First-principles data

r2SCAN + spin-orbit coupling gives electrons in Ba4Bi2O9 (space group P-1) a max. power factor/τ (T = 300 K) of 3.6 ×10¹⁰ W/(m K² s), a max. power factor/τ (T = 600 K) of 8.3 ×10¹⁰ W/(m K² s) and a max. power factor/τ (T = 900 K) of 12 ×10¹⁰ W/(m K² s).

r2SCAN + spin-orbit coupling gives conduction-band electrons in ZrCuAgTe₃ (space group No. 12) (remark: The undoped crystal's own electrons and holes change the coefficient by 10 μV/K or more up to 10¹⁸ per cm³ at 300 K, up to 10¹⁹ at 600 K and up to 10²⁰ at 900 K, and the second set's often at heavier doping and lower temperature too. Those values, of which some even have their sign reversed, hang on the gap, and on giving electrons and holes the same relaxation time. r2SCAN usually makes a gap too narrow. HSE06 gives these bands a gap of 0.54 eV) a max. power factor/τ (T = 300 K) of 13 ×10¹⁰ W/(m K² s), a max. power factor/τ (T = 600 K) of 20 ×10¹⁰ W/(m K² s) and a max. power factor/τ (T = 900 K) of 25 ×10¹⁰ W/(m K² s).

HSE06 + spin-orbit coupling predicts that holes in BeSnAsP (space group Cc) has a maximum PF/τ at 300 K with a Seebeck coefficient of at least 100 μV/K in magnitude of 5.4 ×10¹⁰ W/(m K² s), a maximum PF/τ at 600 K with a Seebeck coefficient of at least 100 μV/K in magnitude of 24 ×10¹⁰ W/(m K² s) and a maximum PF/τ at 900 K with a Seebeck coefficient of at least 100 μV/K in magnitude of 53 ×10¹⁰ W/(m K² s).

r2SCAN + spin-orbit coupling predicts that conduction-band electrons in CuY₃SiS₇ (space group No. 173) has a max. power factor/τ (T = 300 K) of 6.5 ×10¹⁰ W/(m K² s), a max. power factor/τ (T = 600 K) of 13 ×10¹⁰ W/(m K² s) and a max. power factor/τ (T = 900 K) of 17 ×10¹⁰ W/(m K² s).

HSE06 + spin-orbit coupling gives conduction-band electrons in Al₂Sr₃Ge₄ (space group No. 12) a max. power factor/τ (T = 300 K) of 12 ×10¹⁰ W/(m K² s), a max. power factor/τ (T = 600 K) of 35 ×10¹⁰ W/(m K² s) and a max. power factor/τ (T = 900 K) of 58 ×10¹⁰ W/(m K² s).

r2SCAN + spin-orbit coupling predicts that conduction-band electrons in BiYO₄ (space group No. 15) has a max. power factor/τ (T = 300 K) of 2.5 ×10¹⁰ W/(m K² s), a max. power factor/τ (T = 600 K) of 6.6 ×10¹⁰ W/(m K² s) and a max. power factor/τ (T = 900 K) of 12 ×10¹⁰ W/(m K² s).

HSE06 + spin-orbit coupling predicts that conduction-band electrons in Al₃GaSb₄ (space group No. 215) has a max. power factor/τ (T = 300 K) of 2.9 ×10¹⁰ W/(m K² s), a max. power factor/τ (T = 600 K) of 14 ×10¹⁰ W/(m K² s) and a max. power factor/τ (T = 900 K) of 36 ×10¹⁰ W/(m K² s).

r2SCAN + spin-orbit coupling predicts that hole carriers in magnesium sulfate (MgSO₄) (space group No. 63) has a max. power factor/τ (T = 300 K) of 20 ×10¹⁰ W/(m K² s), a max. power factor/τ (T = 600 K) of 38 ×10¹⁰ W/(m K² s) and a max. power factor/τ (T = 900 K) of 45 ×10¹⁰ W/(m K² s).